DFT results

| Crystal | Space group | System | Functional | Remark | Energy of formation [eV per atom] | experiment |
|---|---|---|---|---|---|---|
| Sn$_3$N$_4$ | #220 | - | PET-OMat-S+D3(BJ) (machine-learned potential) | - | 0.14 | - |
| In$_3$PAs$_2$ | #119 | - | DFT-LDA | - | -0.21 | - |
| cubic double perovskite ScPb$_2$TaO$_6$ | - | - | DFT-LDA | - | -2.80 | - |
| Zr2TiSnS8 | C2/m | C2/m order with 33% unlike pairs | r²SCAN+rVV10 | doubtful: it includes the strain energy of another functional's geometry | -1.42 | - |
| GeSi$_4$C$_5$ | #160 | - | DFT (PBE) | - | -0.13 | - |
| Mg5CdO6 | Cm | - | DFT (r2SCAN) | doubtful: it includes the strain energy of another functional's geometry | -2.58 | - |
| Sn5C4Ge | R3m | - | SCAN | doubtful: it includes the strain energy of another functional's geometry | 0.82 | - |
| WC$_2$ | #180 | - | LAK | doubtful: it includes the strain energy of another functional's geometry | 1.39 | - |
| CoNiSi4 | P4/mmm | - | DFT (PBEsol) | doubtful: it includes the strain energy of another functional's geometry | -0.55 | - |
| rutile HfO$_2$ | - | - | DFT (r2SCAN) | - | -3.89 | HfO2 (phase not stated): formation enthalpy -1147.7 kJ/mol |
| ZrMoTe$_4$ | #187 | - | PET-OMAD-S (machine-learned potential) | doubtful: it includes the strain energy of another functional's geometry | -0.48 | - |
| Pb$_2$TiSnO$_6$ | #123 | - | DFT (PBE) | - | -1.79 | - |